[mBEEF] Na4H8InBO8Cl2 [P-4m2, No. 115]: mixing enthalpy with respect to P4/nmm Na2H4BO4Cl and P4/nmm Na2H4InO4Cl = 0.714 meV/atom